When an In atom (neighbours O at 2.10, 2.10, 2.15, 2.17 and 2.43 Å; H at 1.87 Å; nearest metal In at 3.12 Å; 1.87 Å from the defect) at an O vacancy holding one H (charge -1; as H on metal; the missing O was bonded to 3 In; nearest metals In at 1.9 Å, In at 2.0 Å, In at 2.4 Å, In at 3.0 Å and Ga at 3.5 Å) in amorphous In-Ga-Zn-O (In:Ga:Zn = 3:2:1) is calculated with r2SCAN (remark: such values missed their lab check, which had only other elements; a learned potential made the glass; metals trap two of the electrons, and in HSE06 such forms are almost never as stable as charge +1), the ¹¹⁵In quadrupolar coupling constant C_Q is -149 MHz and the η (EFG) is 0.75.
When an O atom (bonded to 2 In and 2 Zn at 1.97 to 2.29 Å) in amorphous In-Ga-Zn-O (In:Ga:Zn = 2:1:3) (quenched, defect-free, sample ID 4) is calculated with LAK on r2SCAN geometries (remark: such values missed their lab check; a learned potential made the glass), the ¹⁷O quadrupole coupling constant (C_Q) is 2.89 MHz.